Computed values

- HfSi2N3 (I4/mmm): GGA-PBEsol (remark: doubtful) energy of formation -0.42 eV per atom
- Pd2AgBi (Fm-3m): GGA-PBE energy of formation -0.19 eV per atom
- TaNb4P5 (Amm2): GGA-PBEsol energy of formation -1.08 eV per atom
- RuFe3Sn4 (R3): PET-OMat-S (machine-learned potential) energy of formation 0.15 eV per atom
- Li3Ag3Sn2 (Pmm2): r²SCAN energy of formation -0.24 eV per atom
- ordered NiGe0.5Si0.5 (P2_1): PET-OMat-S (machine-learned potential) energy of formation -0.26 eV per atom
- Cs2KMnF7 (P4/mbm): PBE+U energy of formation -2.89 eV per atom
- PbCd4S4Se (I-4m2): PBE+D3 (remark: doubtful: it includes the strain energy of another functional's geometry) energy of formation -0.64 eV per atom
- InGe2NbO6 (P4/mmm): SevenNet-0 (machine-learned potential) energy of formation -1.31 eV per atom
- Cd3Ga2SnO8 (Cm): LDA (remark: doubtful: it includes the strain energy of another functional's geometry) energy of formation -1.68 eV per atom
- Sr2PbGeO6 (Fm-3m): SevenNet-l3i5 (machine-learned potential) energy of formation -1.90 eV per atom
- Fe2Co2PtNi7 (Pmm2): PET-OMat-S (machine-learned potential) energy of formation -0.07 eV per atom
- Mg3Sb2P4 (P-43m): r²SCAN energy of formation -0.15 eV per atom
- bismuth chloride, two-dimensional crystal: GGA-PBEsol energy of formation -1.02 eV per atom
- AuAg3 (Cmmm): revPBE energy of formation -0.03 eV per atom
- ScGe2SbSe5 (P3m1): rVV10 energy of formation -0.64 eV per atom
- Co7Pd3 (P3m1): PET-OMat-S (machine-learned potential) energy of formation 0.07 eV per atom
- Co3NiSi8 (Pm-3m): GGA-PBE energy of formation -0.45 eV per atom
- PbPSe3 (P2_1/c): PET-OMat-S (machine-learned potential) energy of formation -0.33 eV per atom
- TaTi3Si4 (Pmmm): r²SCAN energy of formation -0.45 eV per atom
- PbCdI4 (P3m1): revPBE+D3(BJ) energy of formation -0.93 eV per atom
- V3S4Se2 (P-3m1): rVV10 energy of formation -0.87 eV per atom
- YPd2Si2 (I4/mmm): vdW-DF2 (remark: doubtful: it includes the strain energy of another functional's geometry) energy of formation -0.61 eV per atom
- Ni2Ti4O9F2 (C2/m): PBE+U energy of formation -2.94 eV per atom
- ZrGeSi2O8 (C2): SevenNet-0 (machine-learned potential) energy of formation -2.59 eV per atom
- Ge2VAsS5 (P3m1): LDA (remark: doubtful: it includes the strain energy of another functional's geometry) energy of formation -0.39 eV per atom
- Au3Sb2Sn (Cmmm): GGA-PBEsol energy of formation 0.00 eV per atom
- dolomite-type BaB2SnO6: r²SCAN energy of formation -2.63 eV per atom
- TiMoTe4 (P2/m): rev-vdW-DF2 energy of formation -0.38 eV per atom
- HfSSe (Cm): GGA-PBEsol energy of formation -1.46 eV per atom
- Sb3B5N8 (P3m1): LDA (remark: doubtful: it includes the strain energy of another functional's geometry) energy of formation -0.01 eV per atom
- antarcticite (CaH12O6Cl2): LDA (remark: doubtful: it includes the strain energy of another functional's geometry) energy of formation -1.53 eV per atom [lab value: formation enthalpy = -623.15 kcal/mol (single crystal, 298 K)]